Computed values

In4AsP3 (space group Amm2, orthorhombic) by G0W0 with spin-orbit coupling -> calculated E_gap 1.1 eV
Li2S2O7 (space group Pnma) by HSE06 -> calculated E_gap 7.9 eV
LiPr2OsO6 (space group P21/c) by r2SCAN (remark: 4f levels left out) -> calculated E_gap 1.2 eV
Sr2Sc2O5 (space group C2/m, monoclinic) by HSE06 -> calculated E_gap 5.3 eV